Calculated properties

GaSbBP3 in P3m1, on the lattice of GaAlBP3 / GGA-PBEsol / average distance from each atom to its closest neighbor 2.134 angstrom / average distance from the Sb site to its 4 nearest neighbors 2.537 angstrom
palladium monosulfide in P4_2/mmc, on the lattice of PtS / r²SCAN / average distance from each atom to its closest neighbor 2.322 angstrom / average distance from the Pd site to its 4 nearest neighbors 2.322 angstrom
B1 magnesium selenide, +1.8% shear strain between [110] and [001] / GGA-PBEsol / average distance from each atom to its closest neighbor 2.725 angstrom / shortest Se–neighbor distance in the first coordination shell 2.725 angstrom / maximum distance from Se to its first-shell neighbors 2.725 angstrom
cubic aluminum monophosphide, +0.75% shear strain between [001] and [110] / GGA-PBEsol / average distance from each atom to its closest neighbor 2.368 angstrom / shortest P–neighbor distance in the first coordination shell 2.368 angstrom / maximum distance from P to its first-shell neighbors 2.375 angstrom
CaRh2P2 in I4/mmm, on the lattice of KRh2P2 / GGA-PBEsol / average distance from each atom to its closest neighbor 2.553 angstrom / average distance from the Ca site to its 20 nearest neighbors 3.614 angstrom
ZnCu in Pmma, on the lattice of AlCu / GGA-PBEsol / average distance from each atom to its closest neighbor 2.579 angstrom / average distance from the Zn site to its 12 nearest neighbors 2.643 angstrom
zinc-blende carborundum, +1.8% shear strain between [001] and [110] / GGA-PBEsol / average distance from each atom to its closest neighbor 1.878 angstrom / shortest Si–neighbor distance in the first coordination shell 1.878 angstrom / maximum distance from Si to its first-shell neighbors 1.897 angstrom
tetragonal lead(II) titanate in P4mm, -3% biaxial strain in the (001) plane, other dimensions held / GGA-PBEsol / average distance from each atom to its closest neighbor 1.974 angstrom / shortest O–neighbor distance in the first coordination shell 1.777 angstrom / maximum distance from O to its first-shell neighbors 1.915 angstrom
calcium monoselenide in Fm-3m, on the lattice of PbSe / GGA-PBEsol / average distance from each atom to its closest neighbor 3.049 angstrom / average distance from the Ca site to its 6 nearest neighbors 3.049 angstrom
wurtzite zinc monoxide in P6_3mc, +2% biaxial strain in the (0001) plane, other dimensions held / GGA-PBEsol / average distance from each atom to its closest neighbor 1.997 angstrom / shortest Zn–neighbor distance in the first coordination shell 1.997 angstrom / maximum distance from Zn to its first-shell neighbors 2.002 angstrom
InBAs2 in R3m, on the lattice of GaBAs2 / GGA-PBEsol / average distance from each atom to its closest neighbor 2.142 angstrom / average distance from the In site to its 4 nearest neighbors 2.444 angstrom
AgAl3 in Cmmm, on the lattice of CuAl3 / GGA-PBEsol / average distance from each atom to its closest neighbor 2.724 angstrom / average distance from the Ag site to its 12 nearest neighbors 2.752 angstrom
PtAg2 in P-3m1, on the lattice of PtCu2 / GGA-PBEsol / average distance from each atom to its closest neighbor 2.584 angstrom / average distance from the Ag site to its 12 nearest neighbors 2.625 angstrom
HfZrCO in P3m1, on the lattice of HfZrCN / GGA-PBEsol / average distance from each atom to its closest neighbor 2.266 angstrom / average distance from the O site to its 6 nearest neighbors 2.348 angstrom
GaAlPSb in Pmm2, -3.6% uniaxial strain along [010], other dimensions held / GGA-PBEsol / average distance from each atom to its closest neighbor 2.426 angstrom / shortest Sb–neighbor distance in the first coordination shell 2.560 angstrom / maximum distance from Sb to its first-shell neighbors 2.591 angstrom
dihafnium silicide in I4/mcm, on the lattice of Hf2Ge / GGA-PBEsol / average distance from each atom to its closest neighbor 2.740 angstrom / average distance from the Si site to its 10 nearest neighbors 2.763 angstrom
GaBP2 in R3m, +5.4% shear strain between [0001] and [1-100] / GGA-PBEsol / average distance from each atom to its closest neighbor 2.062 angstrom / shortest Ga–neighbor distance in the first coordination shell 2.239 angstrom / maximum distance from Ga to its first-shell neighbors 2.334 angstrom
rutile GeO2 in P42/mnm, +1.5% biaxial strain in the (001) plane, other dimensions held / GGA-PBEsol / average distance from each atom to its closest neighbor 1.891 angstrom / shortest O–neighbor distance in the first coordination shell 1.891 angstrom / maximum distance from O to its first-shell neighbors 1.957 angstrom
InGa2P3 in I-4m2, on the lattice of InAl2P3 / GGA-PBEsol / average distance from each atom to its closest neighbor 2.402 angstrom / average distance from the Ga site to its 4 nearest neighbors 2.381 angstrom
In2AlP2As in P3m1, on the lattice of Ga2AlP2As / GGA-PBEsol / average distance from each atom to its closest neighbor 2.346 angstrom / average distance from the In site to its 4 nearest neighbors 2.420 angstrom
rubidium silicofluoride in Fm-3m, on the lattice of K2SiF6 / r²SCAN / average distance from each atom to its closest neighbor 1.953 angstrom / average distance from the Rb site to its 12 nearest neighbors 2.851 angstrom
LiRhO2 in R-3m, on the lattice of LiCoO2 / GGA-PBEsol / average distance from each atom to its closest neighbor 1.986 angstrom / average distance from the Rh site to its 6 nearest neighbors 2.001 angstrom
InAlPSb in P3m1, on the lattice of GaAlPSb / GGA-PBEsol / average distance from each atom to its closest neighbor 2.460 angstrom / average distance from the In site to its 4 nearest neighbors 2.605 angstrom
TiAgIr2 in P4/mmm, on the lattice of TiAgAl2 / GGA-PBEsol / average distance from each atom to its closest neighbor 2.782 angstrom / average distance from the Ir site to its 12 nearest neighbors 2.814 angstrom
AlB2N3 in I-4m2, +1% biaxial strain in the (100) plane, other dimensions held / GGA-PBEsol / average distance from each atom to its closest neighbor 1.655 angstrom / shortest B–neighbor distance in the first coordination shell 1.612 angstrom / maximum distance from B to its first-shell neighbors 1.633 angstrom
IrSn in P63/mmc, on the lattice of AuSn / GGA-PBEsol / average distance from each atom to its closest neighbor 2.814 angstrom / average distance from the Ir site to its 8 nearest neighbors 2.837 angstrom
Cr3Si-type trimolybdenum silicide, on the lattice of Mo3Ge / GGA-PBEsol / average distance from each atom to its closest neighbor 2.527 angstrom / average distance from the Si site to its 12 nearest neighbors 2.744 angstrom
ScAlN2 in P-4m2, on the lattice of GaAlN2 / GGA-PBEsol / average distance from each atom to its closest neighbor 1.889 angstrom / average distance from the Sc site to its 4 nearest neighbors 1.994 angstrom
V3HfCN3 in P4mm, on the lattice of Ti3HfCN3 / GGA-PBEsol / average distance from each atom to its closest neighbor 2.040 angstrom / average distance from the V site to its 6 nearest neighbors 2.152 angstrom
LaMg in Pm-3m, on the lattice of LaZn / r²SCAN / average distance from each atom to its closest neighbor 3.250 angstrom / average distance from the Mg site to its 8 nearest neighbors 3.250 angstrom
Cu2O in Pn-3m, +1.5% uniaxial strain along [001], other dimensions held / GGA-PBEsol / average distance from each atom to its closest neighbor 1.842 angstrom / shortest O–neighbor distance in the first coordination shell 1.842 angstrom / maximum distance from O to its first-shell neighbors 1.842 angstrom
bcc elemental rubidium, +2.4% biaxial strain in the (111) plane, other dimensions held / GGA-PBEsol / average distance from each atom to its closest neighbor 4.826 angstrom / shortest Rb–neighbor distance in the first coordination shell 4.826 angstrom / maximum distance from Rb to its first-shell neighbors 4.929 angstrom